Computed values

Crystal	Symmetry	Case	Theory	Result
orthorhombic Rh₂Pd₅Au₆Hg₂Cd₁₂	Cmmm, No. 65	-	r²SCAN, from the Fermi surface	⟨ωp⟩ 6.07 eV
orthorhombic ScTi₅N₃	Pmn2₁, No. 31	(101)-oriented surface	r2SCAN	surface energy 2.48 J/m^2
Ru3Ga	Pmma	(001) surface	learned potential, on a structure that it relaxed and DFT didn't	CO adsorption energy E_ads by machine-learned force field (MLFF-optimised geometry, not re-optimised with DFT) -1.42 eV
tetragonal Nb₃Se₂	I4/mmm, No. 139	-	rev-vdW-DF2	ΔHf -0.62 eV/atom
orthorhombic Ca₂SiS₄	Pnma, No. 62	-	r2SCAN	V/N 24.7 A^3/atom
monoclinic Gd₂Si₂O₇	C2/m, No. 12	ion: H, by: interstitial, directions: 1	a search for hops corrected in HSE06 (with a learned potential, which alone relaxed some or all structures)	HSE06-calculated migration energy Em of H_i along the easiest route 0.75 eV
tetragonal BiOBr	P4/nmm, No. 129	-	LDA	modulus of rigidity 29 GPa; Young modulus 71 GPa
orthorhombic V₂W₃O₁₂	Pbcn, No. 60	-	r2SCAN	ΔHf -2.40 eV/atom